(100) germanium with a 2×1 dimer reconstruction and every dimer atom singly F-terminated, etch step (*Ge)2(*GeF)GeF + HCl(g) → (*Ge)2GeClF + *GeHF (HCl breaking the Ge-Ge dimer bond), in-plane cell area of 1.28 nm² by r²SCAN+rVV10 (remark: its k-points omit Γ, so the gap may be too wide) -> E_HOMO (slab, before reaction, vs. vacuum) -7.30 eV, lowest unoccupied level of the slab relative to the vacuum level before reaction -5.94 eV
α-cristobalite SiO2(101) with 4.9 single silanols per nm², etch step (*O)3SiF + HF(g) → (*O)2SiF2 + *OH (HF breaking the Si-O back bond; biaxially strained by +4%), 1.76 nm² cell by r²SCAN+rVV10 -> E_HOMO (slab, before reaction, vs. vacuum) -7.96 eV, lowest unoccupied level of the slab relative to the vacuum level before reaction -1.48 eV, change in outward dipole moment per cell from the initial surface to the transition state -0.13 e Å
hydroxylated α-Al2O3(0001) with 5.1 terminal and 5.1 bridging OH per nm², reaction O-H* + ZrCl4 → O-ZrCl3* + HCl (first ligand exchange), simulation cell of area 1.37 nm² by r²SCAN+rVV10 -> pre-reaction HOMO level of the slab relative to E_vac -7.48 eV, slab LUMO energy relative to vacuum before the reaction step -1.76 eV, E_HOMO (slab, vs. vacuum, after reaction, any gas product removed) -7.53 eV, slab LUMO energy relative to vacuum after the reaction step (any gaseous product removed) -3.48 eV
β-Si3N4(0001) surface with 6.0 NH2/nm² and 6.0 NH/nm², reaction N-H* + N-Ta(NMe2)4* → (N)2Ta(NMe2)3* + HNMe2 (later ligand exchange; following N-H* + Ta(NMe2)5 → N-Ta(NMe2)4* + HNMe2; the grafted Ta is bonded to one NH of the surface), simulation cell of area 1.50 nm² by r²SCAN+rVV10 (remark: may be largely strain) -> E_HOMO (slab, vs. vacuum, after reaction, any gas product removed) -4.21 eV, slab LUMO energy relative to vacuum after the reaction step (any gaseous product removed) -1.51 eV, Δμ⊥ per cell after the step vs. the surface before it (positive outward, any gas product removed) 0.21 e Å